Relaxed structures from a DFT study of a Ge dangling bond (backed by three O) near the interface of GeO2 on Ge(001)

They can include metastable forms and reference structures, such as a clean host or a free molecule. Learned potentials proposed many of the starting structures, and made any amorphous part.

A reaction's end (ClGe124H7O63), relaxed in r2SCAN:
195
Lattice="11.3532 0 0 0 11.3532 0 0.4811 -0.3806 28.5721" pbc="T T T"
H 4.376 9.292 0.068
O 5.03 4.86 0.172
O 5.792 0.606 0.569
O 3.183 2.835 0.832
O 8.583 8.243 0.8
H 11.162 5.432 1.026
Ge 7.218 1.382 1.318
Ge 2.043 7.434 1.279
Ge 9.771 9.483 1.315
Ge 1.986 1.658 1.44
Ge 10.2 4.364 1.541
Ge 3.878 9.167 1.49
Ge 4.29 4.035 1.551
Ge 7.468 7.12 1.677
Ge 0.208 8.4 2.653
Ge 3.064 11.18 2.704
Ge 8.611 11.197 2.652
Ge 0.196 2.752 2.763
Ge 2.944 5.641 2.764
Ge 5.926 2.788 2.852
Ge 5.745 8.357 2.87
Ge 8.758 5.599 3.037
Ge 10.08 1.267 4.093
Ge 1.533 9.881 4.15
Ge 4.496 1.253 4.168
Ge 1.559 4.2 4.207
Ge 7.196 9.866 4.178
Ge 7.274 4.173 4.327
Ge 4.404 6.912 4.287
Ge 10.232 7.052 4.272
Ge 3.03 2.726 5.542
Ge 8.72 2.691 5.61
Ge 2.969 8.426 5.588
Ge 8.688 8.461 5.574
Ge 0.121 11.255 5.592
Ge 5.822 5.547 5.719
Ge 0.209 5.587 5.696
Ge 5.862 11.256 5.669
Ge 1.577 1.332 6.973
Ge 10.111 4.139 7.04
Ge 7.281 7.029 7.016
Ge 4.409 9.821 7.025
Ge 7.296 1.311 7.065
Ge 4.406 4.102 7.074
Ge 1.617 7.006 7.083
Ge 10.077 9.848 7.05
Ge 2.984 -0.092 8.401
Ge 0.19 2.731 8.446
Ge 8.676 5.582 8.416
Ge 5.849 8.417 8.448
Ge 8.687 -0.1 8.5
Ge 5.856 2.712 8.471
Ge 3.019 5.564 8.49
Ge 0.152 8.411 8.455
Ge 7.271 4.177 9.845
Ge 1.596 9.835 9.837
Ge 4.4 1.296 9.852
Ge 10.134 1.32 9.888
Ge 1.585 4.139 9.899
Ge 4.459 6.987 9.888
Ge 10.08 6.978 9.865
Ge 7.246 9.831 9.9
Ge 0.205 -0.127 11.28
Ge 5.779 -0.117 11.288
Ge 3.024 2.716 11.306
Ge 8.709 2.788 11.25
Ge 5.857 5.548 11.301
Ge 11.498 5.565 11.285
Ge 3.025 8.437 11.263
Ge 8.668 8.392 11.301
Ge 7.206 1.394 12.577
Ge 1.593 7.007 12.639
Ge 1.634 1.254 12.722
Ge 4.429 4.15 12.739
Ge 10.108 4.159 12.746
Ge 7.242 6.971 12.729
Ge 10.136 9.808 12.682
Ge 4.388 9.832 12.775
Ge 8.631 -0.038 13.883
Ge 5.855 2.719 14.15
Ge 11.575 2.681 14.082
Ge 2.97 5.599 14.082
Ge 11.589 8.384 14.128
Ge 8.685 5.603 14.162
Ge 5.786 8.364 14.152
Ge 2.997 -0.12 14.281
Ge 7.324 9.856 15.311
Ge 10.07 1.239 15.366
Ge 1.634 4.114 15.488
Ge 7.265 4.167 15.565
Ge 4.275 7.011 15.619
Ge 10.189 6.959 15.567
Ge 4.528 1.259 15.662
Ge 1.56 9.771 15.732
Ge 9.17 8.936 16.574
Ge 10.889 10.759 16.727
Ge 8.956 2.878 16.77
Ge 3.335 3.031 16.919
Ge 11.365 5.258 16.892
Ge 5.641 5.45 16.886
Ge 6.037 11.117 16.903
O 10.115 4.08 17.317
Ge 2.954 8.388 17.283
O 4.492 4.247 17.531
H 6.921 0.606 17.819
H 0.599 5.624 18.235
O 6.382 6.43 18.177
O 8.404 8.811 18.183
O 8.464 2.149 18.313
O 10.791 0.15 18.351
O 2.501 2.475 18.382
Ge 4.714 9.702 18.382
O 2.101 7.428 18.589
O 3.953 11.066 19.227
O 10.684 7.484 19.341
O 6.737 3.892 19.55
O 5.508 8.727 19.648
Ge 9.196 8.378 19.676
O 1.101 9.738 19.69
Ge 8.247 3.011 19.807
Ge 6.356 7.2 19.752
Ge 0.963 7.998 19.807
Ge 11.06 10.781 19.91
Ge 2.597 2.949 20.061
O 9.627 4.005 20.172
O 3.846 4.142 20.294
O 1.118 3.758 20.477
O 7.96 7.44 20.455
O 9.707 9.829 20.523
Ge 5.507 4.385 20.719
Ge 3.959 0.211 20.888
O 5.638 6.114 20.939
O 11.457 0.728 20.965
O 2.835 1.527 21.04
O 8.046 1.877 21.121
O 5.59 0.671 21.317
Ge 10.947 3.891 21.309
O 1.255 7.578 21.48
O 3.49 10.209 21.872
Ge 6.584 1.878 22.083
O 10.877 5.428 22.09
O 5.891 3.486 22.173
O 10.657 2.746 22.588
O 5.704 8.427 22.58
Ge 11.178 1.084 22.652
Ge 0.425 6.726 22.781
O 9.981 -0.011 23.241
Ge 4.409 9.486 23.159
O 3.344 2.787 23.538
O 10.452 7.567 23.611
O 1.208 0.938 23.71
O 7.026 1.454 23.702
O 7.714 6.438 23.705
Ge 6.125 7.19 23.778
O 1.697 6.245 23.887
O 4.676 6.165 23.939
H 4.041 3.241 24.04
O 3.211 8.622 24.087
O 5.013 10.812 24.137
Ge 3.184 6.932 24.537
Ge 6.564 0.053 24.623
Ge 2.075 2.197 24.565
Ge 9.248 6.733 24.608
O 7.922 10.309 24.681
Ge 9.522 -0.298 24.91
O 0.975 3.518 24.87
O 10.052 5.255 25.103
O 6.028 8.236 25.194
O 10.517 9.778 25.538
Cl 5.551 3.783 25.63
H 9.5 0.948 25.77
O 2.81 1.486 25.987
Ge 11.246 4.306 25.969
O 8.747 7.637 26.039
H 5.879 2.608 26.067
O 6.385 0.7 26.258
O 3.092 6.722 26.273
Ge 7.107 8.035 26.54
O 1.724 10.153 26.509
O 10.379 3.014 26.791
O 11.799 7.713 26.926
Ge 11.533 9.433 26.891
Ge 2.655 0.148 27.079
O 0.878 5.093 27.197
O 6.399 6.661 27.343
Ge 1.746 6.62 27.418
O 6.937 9.501 27.488
O 4.203 10.784 27.478
Ge 5.939 10.957 27.554
O 8.143 4.385 27.673
Ge 9.373 3.245 28.221
O 10.801 9.924 28.409
O 1.785 0.677 28.501
O 8.594 1.68 28.514
Ge 6.967 5.436 28.463

A reaction's end (ClGe124H7O63), relaxed in r2SCAN:
195
Lattice="11.3532 0 0 0 11.3532 0 0.4811 -0.3806 28.5721" pbc="T T T"
O 8.097 2.183 0.02
H 4.282 9.374 0.092
O 5.037 4.784 0.152
O 5.794 0.575 0.499
O 3.153 2.843 0.847
O 8.603 8.263 0.778
H 11.148 5.5 1.069
Ge 7.171 1.387 1.301
Ge 2.056 7.479 1.313
Ge 9.809 9.476 1.332
Ge 1.945 1.677 1.445
Ge 3.851 9.229 1.531
Ge 4.274 4.029 1.556
Ge 10.187 4.453 1.635
Ge 7.447 7.17 1.648
Ge 8.607 11.219 2.62
Ge 0.198 8.396 2.702
Ge 3.017 11.217 2.742
Ge 0.176 2.788 2.781
Ge 2.952 5.662 2.764
Ge 5.893 2.774 2.862
Ge 5.739 8.405 2.867
Ge 8.71 5.67 3.079
Ge 10.061 1.286 4.09
Ge 4.467 1.268 4.198
Ge 1.56 4.223 4.216
Ge 1.512 9.894 4.181
Ge 7.204 9.896 4.175
Ge 7.246 4.181 4.325
Ge 4.408 6.938 4.284
Ge 10.209 7.079 4.324
Ge 3.016 2.749 5.564
Ge 8.704 2.708 5.609
Ge 2.965 8.439 5.597
Ge 8.675 8.5 5.602
Ge 0.096 11.277 5.605
Ge 0.198 5.593 5.711
Ge 5.807 5.561 5.724
Ge 5.855 11.269 5.675
Ge 1.561 1.347 6.983
Ge 10.099 4.144 7.048
Ge 7.27 7.042 7.021
Ge 4.406 9.831 7.033
Ge 7.282 1.33 7.071
Ge 4.393 4.124 7.089
Ge 1.607 7.021 7.09
Ge 10.062 9.877 7.076
Ge 2.975 -0.081 8.403
Ge 8.667 5.594 8.419
Ge 8.669 -0.076 8.517
Ge 0.174 2.739 8.457
Ge 5.845 2.729 8.477
Ge 3.005 5.579 8.503
Ge 0.143 8.427 8.461
Ge 5.838 8.424 8.457
Ge 1.589 9.846 9.843
Ge 4.391 1.307 9.854
Ge 10.121 1.334 9.905
Ge 1.573 4.147 9.904
Ge 7.262 4.191 9.852
Ge 4.449 6.997 9.899
Ge 10.072 6.988 9.868
Ge 7.234 9.84 9.907
Ge 0.195 -0.12 11.286
Ge 5.768 -0.108 11.292
Ge 3.013 2.722 11.309
Ge 8.697 2.803 11.261
Ge 5.847 5.556 11.31
Ge 11.488 5.572 11.287
Ge 3.016 8.445 11.27
Ge 8.658 8.398 11.302
Ge 7.192 1.404 12.581
Ge 1.586 7.007 12.64
Ge 1.628 1.258 12.726
Ge 4.416 4.152 12.743
Ge 7.237 6.976 12.736
Ge 10.126 9.81 12.682
Ge 10.1 4.169 12.753
Ge 4.381 9.838 12.778
Ge 8.621 -0.031 13.878
Ge 11.571 2.69 14.082
Ge 2.961 5.6 14.089
Ge 11.577 8.379 14.121
Ge 5.837 2.722 14.157
Ge 8.678 5.607 14.173
Ge 5.78 8.37 14.153
Ge 2.99 -0.12 14.284
Ge 7.315 9.867 15.308
Ge 10.069 1.24 15.356
Ge 1.625 4.116 15.499
Ge 7.253 4.167 15.566
Ge 4.275 7.008 15.619
Ge 10.185 6.964 15.575
Ge 4.513 1.257 15.671
Ge 1.555 9.754 15.718
Ge 9.166 8.949 16.563
Ge 10.901 10.76 16.707
Ge 8.941 2.867 16.755
Ge 3.324 3.03 16.932
Ge 11.348 5.252 16.903
Ge 5.64 5.454 16.895
Ge 6.018 11.107 16.908
O 10.071 4.096 17.3
Ge 2.93 8.356 17.277
O 4.499 4.236 17.523
H 6.888 0.589 17.844
O 6.361 6.428 18.204
O 8.387 8.819 18.165
O 10.889 0.151 18.332
O 8.483 2.126 18.302
H 0.568 5.57 18.262
O 2.495 2.497 18.41
Ge 4.676 9.69 18.372
O 2.086 7.343 18.552
O 3.917 11.067 19.203
O 10.649 7.45 19.314
O 6.788 3.899 19.538
O 5.473 8.727 19.647
O 1.141 9.633 19.649
Ge 9.198 8.401 19.651
Ge 8.287 2.995 19.796
Ge 6.354 7.221 19.769
Ge 0.946 7.902 19.778
Ge 11.158 10.745 19.873
Ge 2.645 2.977 20.083
O 9.69 3.954 20.178
O 3.881 4.197 20.257
O 7.957 7.498 20.462
O 9.753 9.855 20.462
O 1.171 3.756 20.574
Ge 5.546 4.383 20.699
Ge 3.997 0.202 20.865
O 11.697 0.659 20.91
O 5.706 6.104 20.974
O 2.98 1.593 21.086
O 8.068 1.857 21.099
O 5.652 0.609 21.256
Ge 10.969 3.793 21.359
O 1.205 7.439 21.446
O 3.506 10.206 21.845
Ge 6.596 1.845 22.042
O 5.893 3.449 22.137
O 10.866 5.27 22.251
O 10.645 2.546 22.536
O 5.691 8.367 22.498
Ge 11.381 0.966 22.605
Ge 0.393 6.651 22.8
Ge 4.437 9.459 23.113
O 10.405 10.942 23.062
O 3.36 3.009 23.592
O 10.399 7.518 23.585
O 1.417 1.006 23.653
O 7.016 1.45 23.667
O 7.695 6.349 23.662
Ge 6.102 7.103 23.671
O 4.643 6.087 23.857
O 1.676 6.251 23.931
H 3.895 3.698 24.006
O 3.22 8.599 24.023
O 5.075 10.767 24.081
O 7.965 10.209 24.371
Ge 3.202 6.922 24.508
Ge 6.637 0.005 24.55
Ge 2.105 2.322 24.584
Ge 9.201 6.686 24.604
Ge 9.624 10.749 24.608
O 0.886 3.533 24.871
O 5.97 8.156 25.085
O 10.05 5.276 25.198
Cl 9.666 1.303 25.486
O 10.383 9.599 25.642
O 2.844 1.655 26.024
O 8.628 7.573 26.016
Ge 11.307 4.4 26.05
O 6.521 0.541 26.206
O 3.229 6.735 26.25
O 1.605 10.415 26.312
Ge 6.968 7.925 26.481
O 0.652 7.775 26.793
Ge 11.607 9.462 26.864
Ge 2.642 0.259 27.037
O 10.541 3.203 27.059
O 1.042 5.164 27.194
O 6.273 6.537 27.259
Ge 1.892 6.689 27.413
O 4.163 10.816 27.388
O 6.718 9.333 27.48
Ge 5.909 10.905 27.494
H 8.923 -0.221 27.674
O 8.148 4.45 27.667
H 8.681 10.431 27.694
Ge 9.361 3.366 28.339
O 1.783 0.685 28.497
Ge 6.922 5.437 28.456
O 11.083 9.827 28.492

A reaction's end (ClGe124H7O63), relaxed in r2SCAN:
195
Lattice="11.3532 0 0 0 11.3532 0 0.4811 -0.3806 28.5721" pbc="T T T"
H 4.362 9.298 0.068
O 5.026 4.844 0.161
O 5.794 0.575 0.57
O 3.174 2.828 0.838
O 8.589 8.234 0.802
H 11.173 5.421 1.031
Ge 7.213 1.368 1.314
Ge 2.043 7.43 1.279
Ge 9.773 9.479 1.317
Ge 1.986 1.646 1.453
Ge 4.289 4.025 1.546
Ge 10.208 4.354 1.546
Ge 3.876 9.165 1.492
Ge 7.467 7.118 1.679
Ge 0.209 8.395 2.655
Ge 3.066 11.174 2.716
Ge 8.61 11.192 2.654
Ge 0.198 2.744 2.773
Ge 5.926 2.779 2.847
Ge 2.948 5.635 2.761
Ge 5.746 8.357 2.871
Ge 8.76 5.593 3.034
Ge 10.079 1.26 4.097
Ge 4.5 1.249 4.173
Ge 1.563 4.196 4.21
Ge 1.533 9.874 4.155
Ge 7.197 9.863 4.181
Ge 7.274 4.165 4.323
Ge 4.405 6.908 4.286
Ge 10.232 7.046 4.273
Ge 3.033 2.722 5.545
Ge 8.72 2.687 5.611
Ge 2.97 8.42 5.591
Ge 8.689 8.457 5.575
Ge 0.121 11.25 5.596
Ge 5.824 5.542 5.717
Ge 0.211 5.583 5.697
Ge 5.865 11.252 5.674
Ge 1.578 1.328 6.975
Ge 10.112 4.135 7.041
Ge 7.282 7.024 7.016
Ge 4.411 9.817 7.027
Ge 7.298 1.308 7.07
Ge 4.409 4.099 7.076
Ge 1.618 7.002 7.086
Ge 10.078 9.842 7.053
Ge 2.986 -0.096 8.403
Ge 0.191 2.728 8.447
Ge 8.678 5.579 8.418
Ge 5.851 8.413 8.45
Ge 8.689 -0.104 8.504
Ge 5.858 2.709 8.474
Ge 3.021 5.56 8.492
Ge 0.154 8.407 8.458
Ge 7.273 4.175 9.848
Ge 1.598 9.832 9.84
Ge 4.401 1.294 9.854
Ge 10.136 1.317 9.891
Ge 1.587 4.136 9.901
Ge 4.46 6.984 9.89
Ge 10.081 6.975 9.868
Ge 7.248 9.827 9.902
Ge 0.206 -0.13 11.283
Ge 5.781 -0.12 11.29
Ge 3.025 2.714 11.31
Ge 8.712 2.787 11.253
Ge 5.859 5.546 11.304
Ge 11.501 5.562 11.287
Ge 3.027 8.434 11.266
Ge 8.67 8.389 11.303
Ge 7.207 1.393 12.578
Ge 1.594 7.005 12.643
Ge 1.635 1.252 12.725
Ge 4.43 4.149 12.742
Ge 10.11 4.157 12.749
Ge 7.244 6.968 12.733
Ge 10.137 9.805 12.685
Ge 4.39 9.83 12.776
Ge 8.632 -0.039 13.884
Ge 11.577 2.681 14.086
Ge 2.972 5.598 14.088
Ge 11.589 8.381 14.131
Ge 5.857 2.718 14.152
Ge 8.688 5.6 14.167
Ge 5.789 8.363 14.154
Ge 2.999 -0.122 14.282
Ge 7.325 9.857 15.312
Ge 10.071 1.238 15.367
Ge 1.635 4.113 15.494
Ge 7.266 4.165 15.57
Ge 4.28 7.011 15.623
Ge 10.19 6.958 15.574
Ge 4.529 1.258 15.662
Ge 1.562 9.768 15.732
Ge 9.173 8.941 16.576
Ge 10.895 10.761 16.726
Ge 8.953 2.872 16.775
Ge 3.34 3.03 16.922
Ge 11.362 5.254 16.899
Ge 5.646 5.452 16.891
Ge 6.037 11.116 16.903
O 10.112 4.075 17.319
Ge 2.954 8.385 17.284
O 4.498 4.245 17.531
H 6.918 0.605 17.822
H 0.593 5.612 18.245
O 6.389 6.425 18.19
O 8.404 8.828 18.185
O 10.808 0.16 18.349
O 8.464 2.14 18.321
O 2.516 2.476 18.392
Ge 4.71 9.706 18.383
O 2.103 7.414 18.584
O 3.958 11.076 19.227
O 10.681 7.489 19.33
O 6.745 3.886 19.56
O 5.505 8.731 19.648
Ge 9.203 8.396 19.675
O 1.116 9.728 19.664
Ge 8.255 3.004 19.815
Ge 6.365 7.211 19.757
Ge 0.963 7.991 19.797
Ge 11.088 10.784 19.903
Ge 2.618 2.967 20.065
O 9.639 3.993 20.17
O 3.856 4.174 20.29
O 1.133 3.765 20.483
O 7.967 7.462 20.46
O 9.73 9.842 20.52
Ge 5.517 4.397 20.723
Ge 3.97 0.214 20.889
O 11.524 0.719 20.96
O 5.664 6.123 20.954
O 2.89 1.564 21.064
O 8.053 1.878 21.139
O 5.612 0.643 21.326
Ge 10.959 3.887 21.309
O 1.238 7.58 21.474
O 3.478 10.219 21.869
Ge 6.579 1.875 22.078
O 10.87 5.421 22.09
O 5.89 3.483 22.172
Ge 11.237 1.082 22.645
O 10.671 2.729 22.576
O 5.693 8.443 22.577
Ge 0.402 6.734 22.776
O 10.054 -0.03 23.227
Ge 4.395 9.495 23.159
O 3.372 2.862 23.593
O 10.419 7.567 23.595
O 1.278 0.965 23.689
O 6.967 1.503 23.737
O 7.689 6.431 23.687
Ge 6.1 7.188 23.762
O 4.633 6.189 23.884
O 1.666 6.267 23.895
H 4.028 3.365 24.104
O 3.192 8.644 24.093
O 5.007 10.825 24.125
Ge 3.162 6.949 24.526
Ge 6.563 0.037 24.623
Ge 2.092 2.232 24.585
Ge 9.221 6.725 24.594
O 7.93 10.307 24.566
Ge 9.522 -0.311 24.875
H 6.421 2.958 24.907
O 0.953 3.525 24.862
O 10.029 5.247 25.087
O 6.01 8.221 25.191
Cl 5.726 3.794 25.611
O 10.481 9.765 25.556
H 9.465 0.94 25.727
O 2.792 1.526 26.025
Ge 11.227 4.313 25.965
O 8.723 7.619 26.029
O 6.456 0.635 26.264
O 3.087 6.71 26.262
Ge 7.084 8.003 26.539
O 1.702 10.193 26.479
O 10.372 3.012 26.788
O 0.457 7.73 26.918
Ge 11.53 9.448 26.89
Ge 2.659 0.157 27.08
O 0.857 5.105 27.191
O 6.38 6.626 27.336
Ge 1.742 6.624 27.412
O 4.207 10.775 27.447
O 6.923 9.456 27.502
Ge 5.946 10.931 27.55
O 8.172 4.4 27.698
Ge 9.381 3.233 28.229
O 10.808 9.926 28.417
O 1.793 0.647 28.52
O 8.599 1.67 28.519
Ge 6.966 5.424 28.473

A reaction's end (ClGe124H7O63), relaxed in r2SCAN:
195
Lattice="11.3532 0 0 0 11.3532 0 0.4811 -0.3806 28.5721" pbc="T T T"
O 1.419 0.846 0.001
O 5.009 4.798 0.11
H 4.326 9.406 0.091
H 10.697 1.302 0.27
O 5.742 0.594 0.487
H 10.011 1.455 0.508
O 3.143 2.845 0.809
O 8.547 8.226 0.79
H 11.087 5.509 1.013
Ge 7.119 1.418 1.278
Ge 2.071 7.481 1.302
Ge 9.73 9.488 1.252
Ge 1.989 1.655 1.463
Ge 4.255 4.041 1.522
Ge 3.868 9.239 1.521
Ge 10.154 4.447 1.6
Ge 7.413 7.144 1.689
Ge 0.184 8.435 2.62
Ge 8.58 11.235 2.585
Ge 0.178 2.796 2.742
Ge 2.948 5.668 2.756
Ge 3.049 11.218 2.772
Ge 5.868 2.797 2.855
Ge 5.727 8.409 2.884
Ge 8.712 5.66 3.083
Ge 10.055 1.294 4.054
Ge 4.476 1.286 4.214
Ge 1.549 4.227 4.195
Ge 1.497 9.896 4.155
Ge 7.196 9.917 4.161
Ge 7.238 4.183 4.322
Ge 4.395 6.938 4.285
Ge 10.215 7.11 4.276
Ge 11.441 -0.067 5.577
Ge 8.701 2.707 5.59
Ge 3.006 2.761 5.556
Ge 2.947 8.441 5.582
Ge 8.676 8.514 5.574
Ge 5.862 -0.072 5.677
Ge 0.194 5.618 5.678
Ge 5.804 5.568 5.718
Ge 1.553 1.353 6.964
Ge 10.096 4.16 7.016
Ge 7.272 7.054 6.999
Ge 4.397 9.838 7.012
Ge 7.291 1.336 7.068
Ge 4.389 4.13 7.079
Ge 1.601 7.025 7.079
Ge 10.061 9.885 7.054
Ge 2.97 -0.074 8.385
Ge 0.169 2.752 8.432
Ge 8.666 5.603 8.397
Ge 5.836 8.433 8.435
Ge 11.492 8.435 8.444
Ge 8.675 -0.073 8.506
Ge 5.846 2.735 8.464
Ge 3.002 5.586 8.49
Ge 4.39 1.311 9.835
Ge 7.264 4.199 9.833
Ge 10.071 6.993 9.849
Ge 1.589 9.851 9.825
Ge 10.125 1.343 9.886
Ge 1.571 4.151 9.886
Ge 4.451 7.003 9.88
Ge 7.234 9.844 9.888
Ge 8.699 2.809 11.241
Ge 0.198 -0.112 11.267
Ge 5.769 -0.104 11.273
Ge 3.014 2.727 11.288
Ge 5.849 5.562 11.292
Ge 11.489 5.578 11.269
Ge 8.657 8.402 11.283
Ge 3.018 8.45 11.251
Ge 7.196 1.408 12.559
Ge 1.59 7.011 12.621
Ge 1.633 1.262 12.707
Ge 4.418 4.156 12.722
Ge 10.103 4.174 12.735
Ge 7.24 6.98 12.718
Ge 10.129 9.815 12.659
Ge 4.384 9.841 12.76
Ge 8.624 -0.029 13.856
Ge 5.84 2.725 14.133
Ge 11.577 2.694 14.061
Ge 2.964 5.603 14.071
Ge 5.784 8.373 14.135
Ge 11.583 8.386 14.1
Ge 8.683 5.612 14.153
Ge 2.995 -0.117 14.265
Ge 10.075 1.241 15.33
Ge 7.322 9.868 15.289
Ge 1.632 4.115 15.482
Ge 7.254 4.17 15.541
Ge 4.524 1.255 15.649
Ge 4.28 7.011 15.6
Ge 10.193 6.967 15.553
Ge 1.562 9.758 15.701
Ge 9.173 8.949 16.543
Ge 8.945 2.87 16.721
Ge 10.905 10.763 16.686
Ge 3.337 3.026 16.91
Ge 11.354 5.254 16.881
Ge 5.644 5.455 16.876
Ge 6.026 11.105 16.89
O 10.069 4.104 17.268
Ge 2.94 8.359 17.26
O 4.505 4.236 17.505
H 6.896 0.59 17.825
O 8.395 8.811 18.145
H 0.569 5.565 18.244
O 6.366 6.43 18.183
O 10.89 0.154 18.311
O 8.488 2.128 18.268
O 2.525 2.474 18.389
Ge 4.691 9.685 18.361
O 2.094 7.339 18.528
O 3.944 11.068 19.191
O 10.66 7.44 19.295
O 6.814 3.907 19.526
Ge 9.206 8.389 19.631
O 5.485 8.721 19.638
O 1.146 9.631 19.616
Ge 8.311 2.996 19.764
Ge 6.361 7.21 19.755
Ge 0.955 7.9 19.754
Ge 11.161 10.74 19.847
Ge 2.671 2.958 20.061
O 9.721 3.947 20.14
O 3.909 4.172 20.248
O 7.967 7.484 20.441
O 9.763 9.843 20.438
O 1.195 3.741 20.536
Ge 5.571 4.372 20.693
Ge 4.027 0.203 20.853
O 11.7 0.648 20.891
O 5.706 6.096 20.956
O 2.994 1.581 21.077
O 8.103 1.853 21.062
O 5.683 0.611 21.241
Ge 10.997 3.784 21.323
O 1.22 7.447 21.425
O 3.539 10.202 21.826
Ge 6.645 1.836 22.024
O 5.926 3.434 22.129
O 10.906 5.258 22.214
O 10.668 2.556 22.517
O 5.715 8.363 22.525
Ge 11.358 0.959 22.578
Ge 0.398 6.654 22.77
O 10.289 11.005 23.009
Ge 4.465 9.475 23.107
O 10.364 7.496 23.502
O 7.121 1.422 23.632
O 1.376 0.933 23.655
O 3.383 2.878 23.669
O 7.685 6.34 23.698
Ge 6.109 7.125 23.73
O 4.643 6.12 23.912
O 1.667 6.291 23.933
O 3.237 8.639 24.023
O 5.114 10.799 24.046
H 3.879 3.59 24.09
O 7.978 10.174 24.41
Ge 6.678 0.011 24.541
Ge 3.19 6.967 24.518
Ge 2.07 2.227 24.613
Ge 9.217 6.684 24.59
Ge 9.654 10.673 24.595
O 0.875 3.469 24.86
O 6.008 8.195 25.133
O 10.11 5.292 25.156
O 10.548 9.442 25.41
Cl 9.802 1.08 25.725
Ge 11.316 4.374 26.03
O 8.679 7.565 26.019
O 2.724 1.545 26.085
O 6.545 0.591 26.181
O 3.18 6.835 26.262
O 1.646 10.205 26.406
Ge 7.043 7.98 26.51
Ge 11.532 9.365 26.839
Ge 2.668 0.103 27.047
O 10.481 3.219 27.031
O 0.514 7.671 27.008
O 1.118 5.082 27.148
O 6.279 6.653 27.334
O 4.238 10.713 27.252
Ge 1.878 6.643 27.442
O 6.926 9.441 27.461
Ge 5.963 10.923 27.462
O 8.136 4.54 27.635
Ge 9.291 3.393 28.304
O 10.707 9.87 28.296
O 8.398 1.878 28.515
Ge 6.893 5.469 28.469
